DFT results

Task: estimate the r2SCAN+rVV10 result for H2S adsorbed on W(110), with half a layer of O in threefold hollows (2×1) (coverage 0.88 per nm², intact) (remark: at best metastable, as a reacted form is lower in r2SCAN+rVV10).
Answer: shortest bond from adsorbate S to surface W 2.57 Å and largest change in S-H bond length on adsorption 0.014 Å